At the HSE06 level, Si on Hf's site next to a vacancy of O in HfO2 (Pca21) (charge -3, spin 1/2, on the O site with 3 Hf at a mean 2.10 Å, about C1 symmetry, nucleus: O with 3 Hf at 2.06 to 2.11 Å, 2.93 Å from the atom with the most spin) (remark: the electron may be partly the host's own) shows a ¹⁷O HFC principal value A_ii (lowest in magnitude) of -14.4 MHz, a ¹⁷O principal hyperfine coupling constant (middle by magnitude) of -14.6 MHz, a largest-magnitude principal value of the ¹⁷O hyperfine tensor of -18.7 MHz and a core-polarization contribution to the ¹⁷O isotropic hyperfine coupling constant of 0.71 MHz.